DFT results

| Formula | Symmetry | Functional | Average volume per atom [Å^3/atom] |
|---|---|---|---|
| monoclinic C3H3S2I | P21/m | r²SCAN+D4 | 17.1 |
| cubic AlMn2Mo | Fm-3m | r²SCAN | 14.5 |
| tetragonal Li2NpTe2 | I4/mmm | PBE | 23.7 |
| PmRh6BBi | F-43m | r²SCAN | 15.3 |
| monoclinic BaK2O2 | Cc | HSE06 | 22.7 |
| Li4SbS2Br3 | C2/m | r²SCAN+D4 | 20.8 |
| monoclinic H2I2O | Cm | r²SCAN+D4 | 26.3 |
| orthorhombic F4MnPd | Pmmm | r²SCAN+U | 13.6 |